First-principles data

Task: estimate the r²SCAN result for substitutional Zr on the Ta site (Zr$_{\mathrm{Ta}}$) (next to 2 Ir and 6 W) in orthorhombic IrW$_{3}$Ta$_{4}$ (space group Pmmm) (1 in 16).
Answer: lattice constant a 3.243 Å, lattice constant b 4.552 Å, lattice constant c 9.058 Å, mean distance from the doped site to its 8 nearest neighbours 2.823 Å and change in volume per atom 0.589 %